Simulation summary

formula & symmetry & system & method & remark & result \\
\hline
NaSr2CsCl6 & R3 & - & r2SCAN & - & frequency of the lowest Γ-point optical mode (negative values denote imaginary frequencies) 32.16 cm-1; average ε_∞ 2.436; orientationally averaged refractive index in the long-wavelength limit 1.561; refractive index difference n_e − n_o -0.007 \\
tetragonal BaNiP2V & I-4m2 & -0.8% equibiaxial strain in (110) & PBEsol & - & frequency of the lowest Γ-point optical mode (negative values denote imaginary frequencies) 91.81 cm-1 \\
rhombohedral HgIn2Se2 & R-3m & - & PET-OMAD-S (machine-learned potential) & doubtful: it relaxed to a cell whose proportions differ from the given one's by over 8% & frequency of the lowest Γ-point optical mode (negative values denote imaginary frequencies) 18.51 cm-1 \\
trigonal AsMg2PSr & P3m1 & - & vdW-DF3-opt1 & - & frequency of the lowest Γ-point optical mode (negative values denote imaginary frequencies) 115.9 cm-1 \\